Task: estimate the DFT-r2SCAN result for orthorhombic zinc indate in Cmcm.
Answer: median energy of the optical transitions 7.842 eV

Q: What does Hartree-Fock give for monoclinic Rb4 Se1 Te3 in Pm (using the Cs4Te3Se cell parameters)?
A: The median energy of the optical transitions is 11.72 eV.

Task: estimate the DFT-PBEsol result for SnGe2SiSe8 in P-4.
Answer: median energy of the optical transitions 4.403 eV

Q: What does DFT-r2SCAN give for Ga4TiO8 in C2/m?
A: The median energy of the optical transitions is 8.466 eV.